[r2SCAN meta-GGA] a-InGaZnO4, In atom (neighbours O at 2.00, 2.06, 2.17, 2.18 and 2.24 Å; nearest metal Zn at 3.09 Å; 4.73 Å from the defect) at an O vacancy holding two H (charge +1; as H2; the missing O was bonded to 2 In and 1 Ga; nearest metals In at 2.1 Å, Ga at 2.3 Å, In at 3.0 Å, Ga at 3.7 Å and Ga at 3.8 Å) (remark: a learned potential made the glass; it may ionize in a larger cell; this form is never the stable one in HSE06): l = 0 component of the spin population in the atom's PAW augmentation sphere = 0.006 electrons, p-projected spin density integrated over the atomic PAW sphere = 0.000 electrons, d contribution to the atomic spin moment inside the PAW sphere = 0.000 electrons